First-principles data

Ni5YSi3 (space group Cmcm, no. 63) was studied in r2SCAN, where its E_form equals -0.69 eV/atom. Within r2SCAN, SnOsLa (space group C2/m, no. 12) is found to have an E_form of -0.39 eV/atom. Within r2SCAN, Nb3Ta2B4N3 (space group P-6m2, no. 187) is found to have an E_form of -0.99 eV/atom. AlInS2 (space group Fdd2, no. 43) was studied in PBE, where its E_form equals -0.76 eV/atom. Within r2SCAN, Co12Fe4Y4B3C (space group P-6m2, no. 187) is found to have an E_form of -0.21 eV/atom. VMgLiO4 (space group Cmcm, no. 63) was studied in r2SCAN, where its E_form equals -2.73 eV/atom. CaNiO3 (space group Pnma) was studied in r2SCAN, where its E_form equals -1.92 eV/atom. LaKF4 (space group P4/mmm, no. 123) was studied in r2SCANh, where its E_form equals -4.05 eV/atom. Within PBE, ZnCuNaS2 (space group P3m1, no. 156) is found to have an E_form of -0.71 eV/atom. InBiO3 (space group Pnma, no. 62) was studied in HSE06+D3, where its E_form equals -1.41 eV/atom. Within r2SCAN, Al3Ni2Pa (space group P6/mmm, no. 191) is found to have an E_form of -0.60 eV/atom. CaLi2SiO4 (space group I-42m, no. 121) was studied in HSEsol, where its E_form equals -2.85 eV/atom.